Within r2SCAN, against HSE06's band edges, a Fe atom occupying a Ge lattice site in Ag6GeO8S in No. 141 is found to have an acceptor level above the VBM of 0.70 eV and a distance of the deepest charge transition level from the closer band edge of 0.08 eV.

Mg3Pd5 in No. 55 was studied in r²SCAN, where its V/N equals 15.4 A^3/atom.

Within r²SCAN, the (111) facet of L12 MnZn3 (remark: on (111), O next to Mn, H to Mn and Zn) is found to have a kinetic barrier to dissociation of surface-bound H2O with the r2SCAN meta-GGA of 1.10 eV, a dissociative adsorption barrier of gas-phase H2O (r2SCAN) of 0.74 eV and a r2SCAN saddle-point energy for H2O dissociation of 0.738 eV.

BiLa3S6 in No. 148 was studied in r²SCAN, where its incompressibility equals 60 GPa.

Within r²SCAN, the (02-21) facet of Sn4Ti7 in No. 166 is found to have an adsorption energy of intact H2O (r²SCAN) of -1.06 eV.

Within r2SCAN, against HSE06's band edges, Si on N's site in Mg3BN3 in P4/mmm is found to have a donor depth below Ec of 0.07 eV and a distance of the deepest charge transition level from the closer band edge of 0.07 eV.

Ag2GeMgO4 in No. 82 was studied in HSE, where its theoretical smallest direct gap equals 2.18 eV.

La5Sb4Te in No. 71 was studied in r2SCAN+rVV10, where its G-modulus equals 33 GPa and its Young modulus equals 84 GPa.

The (01-12) surface of Li3Sc5S8 in R-3m was studied in r²SCAN, where its γ_surf equals 0.56 J/m².

Within r²SCAN, the (10-14) facet of HfN2Zr in No. 166 is found to have an adsorption energy of intact H2O (r²SCAN) of -0.70 eV.

MoW7 in No. 229 was studied in r²SCAN, where its incompressibility equals 314 GPa.

Bi3GaNd5 in No. 193 was studied in r2SCAN+rVV10, where its G-modulus equals 42 GPa and its Young modulus equals 102 GPa.

Within HSEsol, AlBr24Cl12Cs12Pb11 in No. 8 is found to have an E_f of -1.46 eV atom⁻¹.

Within r²SCAN, Ag8In3 in No. 12 is found to have an E_f of -0.04 eV atom⁻¹.

Within r2SCAN+rVV10, Br9Cs3Tb2 in No. 167 is found to have a D_calc of 4.71 g/cm3 and an energy above the convex hull of competing phases of -10 meV/atom.

The (03-32) facet of scandium tellurate in No. 150 was studied in HSE06, as a correction to r2SCAN+rVV10 (remark: about 0.4 eV more on a face of like energy), where its IP (HSE06) equals 8.36 eV and its E_vac − EC (HSE06) equals 3.38 eV.

Within r2SCAN+rVV10, Mg3Te4Zn in No. 121 is found to have a D_calc of 4.19 g/cm3, an energy above the convex hull of competing phases of 12 meV/atom and an atomisation energy per atom of 3.02 eV atom⁻¹.

Within r2SCAN+rVV10, Ba6IrO2 in No. 15 is found to have a V/N of 42.6 A^3/atom.

N2OS3 in No. 9 was studied in r2SCAN+rVV10, where its V/N equals 18.1 A^3/atom.

NaRbS in No. 129 was studied in r2SCAN+rVV10, where its E_f equals -1.30 eV atom⁻¹.

Within r2SCAN+rVV10, CdCl6Rb4 in No. 167 is found to have a D_calc of 3.26 g/cm3, an energy above the convex hull of competing phases of -16 meV/atom and an atomisation energy per atom of 3.23 eV atom⁻¹.

RhSn4 in No. 142 was studied in r²SCAN, where its E_f equals -0.20 eV atom⁻¹.

Within DFT-LDA, AuCu3-type NdPt3 is found to have an incompressibility of 196 GPa.

LaPdSb in No. 194 was studied in r²SCAN, where its V/N equals 25.6 A^3/atom.